{"compound": "TlSrFe2Cl8", "space_group": "C2/m", "method": "DFT-HSE06", "calculated band gap [eV]": 0.34}